{"formula": "Ca2Ru3Ir2B4", "sg": "Fmmm, No. 69", "xc": "r²SCAN", "volume [Å³ per atom]": 13.8}
{"formula": "BeCdSn2As4", "sg": "I-4, No. 82", "xc": "r2SCAN+rVV10 shifted to the HSE06 gap", "refractive index at 589 nm (across c)": 4.23, "refractive index at 589 nm (along c)": 4.08}
{"formula": "InAlSnF6", "sg": "Cm, No. 8", "xc": "r2SCAN+rVV10", "mean Bader charge (In) [e]": 0.96, "mean Bader charge (Al) [e]": 2.63, "mean Bader charge (Sn) [e]": 1.61, "mean Bader charge (F) [e]": -0.87}
{"formula": "Li3Ca2US6", "sg": "C2/m, No. 12", "xc": "HSE06", "computed band gap [eV]": 2.97}
{"formula": "Th2RuIr3Si4", "sg": "P-4m2", "xc": "r²SCAN", "interband ε2 (3 eV)": 15, "interband ε2 (5 eV)": 11}
{"formula": "MgSO3·6H2O", "sg": "R3, No. 146", "xc": "r2SCAN+rVV10", "gap slope with pressure [meV/GPa]": 168, "computed gap slope with log volume [eV]": -5.31, "hydrostatic bulk modulus [GPa]": 31.5}
{"formula": "NaTlZrF6", "sg": "P-31c, No. 163", "xc": "r2SCAN+SOC", "valence spin splitting [meV]": 0.00, "valence spin splitting coefficient α [eV Å]": 0.00, "conduction spin splitting [meV]": 0.00, "conduction spin splitting coefficient α [eV Å]": 0.00}
{"formula": "K2PtNp3O12", "sg": "R-3m", "xc": "r2SCAN+U", "mean Bader charge (K) [e]": 0.93, "mean Bader charge (Pt) [e]": 1.80, "mean Bader charge (Np) [e]": 2.86, "mean Bader charge (O) [e]": -1.02}
{"formula": "BaNiNpS3", "sg": "Cmcm", "xc": "r²SCAN", "other spins edge below the valence band top [eV]": 0.23, "other spins edge above the conduction band bottom [eV]": 0.73}
{"formula": "Sr2I3Cl", "sg": "C2/m, No. 12", "xc": "r2SCAN+rVV10", "hole mass (at 6° from the normal to the bc plane) [m_e]": 1.4, "hole mass (along b) [m_e]": 2.0, "hole mass (at 6° from c) [m_e]": 10}
{"formula": "Fr3TeSe", "sg": "P-6, No. 174", "xc": "r2SCAN+rVV10", "mean Bader basin volume (Fr) [Å³]": 47.5, "mean Bader basin volume (Te) [Å³]": 63.7, "mean Bader basin volume (Se) [Å³]": 39.5}
{"formula": "CsErCdTe3", "sg": "Cmcm, No. 63", "xc": "HSE06", "remark": "4f levels left out", "computed band gap [eV]": 2.20}
{"formula": "V3Cr4Mn", "sg": "P4/mmm", "xc": "r²SCAN", "electrons per atom (filled shells, V 3d)": 3.9, "band centre from the Fermi level (filled shells, V 3d) [eV]": -1.56, "electrons per atom (filled shells, Cr 3d)": 5.2, "band centre from the Fermi level (filled shells, Cr 3d) [eV]": -1.84, "electrons per atom (filled shells, Mn 3d)": 5.6, "band centre from the Fermi level (filled shells, Mn 3d) [eV]": -3.04}
{"formula": "Tl2Cr2GeS6", "sg": "C2/m", "xc": "r²SCAN", "electron mass (at 15° from [101]) [m_e]": 1.5, "electron mass (along b) [m_e]": 1.7, "electron mass (along [10−1]) [m_e]": 5.0}
{"formula": "VWCr14", "sg": "Cmmm, No. 65", "xc": "r²SCAN", "sizes of spin moments (with spin-orbit coupling, V) [μB]": 1.66, "sizes of spin moments (with spin-orbit coupling, W) [μB]": 0.78, "net spin moment (with spin-orbit coupling) [μB per formula unit]": 0.25}
{"formula": "KCuZrTe2Se", "sg": "Cmcm", "xc": "r2SCAN+rVV10", "field gradient Vzz (K) [×10²¹ V/m²]": 0.65, "field gradient's asymmetry (K)": 0.08, "quadrupole coupling size (K) [MHz]": 0.949, "highest NQR line (K) [MHz]": 0.475, "field gradient Vzz (Cu) [×10²¹ V/m²]": 1.87, "field gradient's asymmetry (Cu)": 0.78}
{"formula": "LaRh4In", "sg": "F-43m", "xc": "r²SCAN", "mean Bader basin volume (La) [Å³]": 18.9, "mean Bader basin volume (Rh) [Å³]": 17.5, "mean Bader basin volume (In) [Å³]": 18.2}
{"formula": "La6MgRu2", "sg": "C2/m, No. 12", "xc": "r²SCAN", "formation energy [eV per atom]": -0.23}
{"formula": "Dy2ZnS4", "sg": "Pnma, No. 62", "xc": "r²SCAN", "electrons per atom (filled shells, Dy 5d)": 1.7, "electrons per atom (filled shells, Zn 3d)": 10, "band centre from the valence band top (filled shells, Zn 3d) [eV]": -5.92, "electrons per atom (filled shells, S 3p)": 4.9, "band centre from the valence band top (filled shells, S 3p) [eV]": -1.82}
{"formula": "ScHf2Ru4Al", "sg": "R-3m", "xc": "r²SCAN", "interband ε2 (3 eV)": 16, "interband ε2 (5 eV)": 14}
{"formula": "La3CuAl", "sg": "C2/m, No. 12", "xc": "r²SCAN", "unscreened plasma energy of free electrons [eV]": 2.45, "least unscreened plasma energy over polarisations [eV]": 2.27, "lowest plasmon [eV]": 11.56, "plasmonic quality −ε1/ε2 at 633 nm": 0.31, "sunlight absorbed by an opaque piece [%]": 36, "daylight through a 10 nm film [%]": 23}
{"formula": "Sc3Ru3Ge2B", "sg": "P-62m, No. 189", "xc": "r²SCAN", "elastic constant (C11) [GPa]": 295, "elastic constant (C12) [GPa]": 113, "elastic constant (C13) [GPa]": 100, "elastic constant (C33) [GPa]": 262, "elastic constant (C44) [GPa]": 116}
{"formula": "La2Rh4P3", "sg": "I-4m2, No. 119", "xc": "r²SCAN", "reflectance (450 nm) [%]": 47, "reflectance (550 nm) [%]": 44, "reflectance (633 nm) [%]": 46, "reflectance (650 nm) [%]": 46}
{"formula": "LiCeZnAs2", "sg": "P3m1", "xc": "r²SCAN", "volume [Å³ per atom]": 21.7}